Computed values

Zr2Au2Al3Ga in Fmmm by PET-MAD-S 1.6 (machine-learned potential) => formation energy per atom -0.59 eV/atom
tetragonal Cu₂In in I4/mmm by MS-B86bl (remark: doubtful: it includes the strain energy of another functional's geometry) => formation energy per atom 0.02 eV/atom [experiment: Cu2In (η, P63/mmc): formation enthalpy -0.0829 eV/atom]